Q: What does PBEsol give for ScZnAlO4 [R3m]?
A: The ΔEf is -2.80 eV atom⁻¹.

Q: What does HISS give for β-NaFeO2-type MgSiN2 (under biaxial strain of +2.25% in the (100) plane, other dimensions fixed)?
A: The calculated band gap is 6.04 eV.
In the lab, unstrained MgSiN2 (Pna21) shows a band gap of 5.6 eV (X-ray emission and absorption).

Q: What does r2SCAN give for BaPtF6 [R-3m]?
A: The calculated band gap is 3.11 eV.

Q: What does PBEsol give for Ba2Sr2AsSbI2 [P2/m]?
A: The Hill shear modulus is 14.54 GPa, the Young's modulus E in the Hill approximation is 36.59 GPa, the Poisson's ratio (Hill) is 0.259, the polycrystalline P-wave velocity is 3.078 km/s and the polycrystalline shear wave velocity is 1.756 km/s.

Q: What does vdW-DF3-opt1 give for HfZrSe2Te2 [P-3m1]?
A: The volume per atom is 26.9 A^3/atom.

Task: estimate the DD-r2SCANH result for SrBiS2Cl [C2/m].
Answer: calculated band gap 3.24 eV

Q: What does r2SCAN+rVV10 give for CuAgCoBr4 [I-4] (+3% strain applied along the [110] axis)?
A: The volume per atom is 26.6 A^3/atom.

Q: What does TASK give for Sn2Ge2Se3Te [Pm]?
A: The hole effective mass mh* harmonically averaged over directions is 0.453 m_e.

Task: estimate the r2SCAN result for InGaPAs [R3m] (-3% biaxial strain in the (0001) plane).
Answer: calculated Eg (direct) 0.488 eV

Task: estimate the LDA result for MgCuNi2C [P4/mmm].
Answer: N(E) within ~0.2 eV of EF 0.496 states/eV per atom

Q: What does PET-OMAD-S (machine-learned potential) give for NbTaMo4 [Cmm2] (remark: without LO-TO splitting)?
A: The ω_max(Γ) is 248 1/cm.

Q: What does r2SCAN give for Ba4TeSeH4 [Cmmm]?
A: The Se–neighbour distance averaged over the 20 closest atoms is 3.936 Å.